Computed values

HfPtNiZn (Imm2)
functional: r2SCAN
density of states within about 0.4 eV of the Fermi energy: 0.559 states/eV per atom

B6P (R-3m)
functional: r2SCAN
heat of formation: -0.33 eV per atom
experiment: formation enthalpy -129.7 kJ/mol (298 K, from white phosphorus; uncertainty up to 25 kcal/mol; assumed Debye temperature used, vapour equilibrium)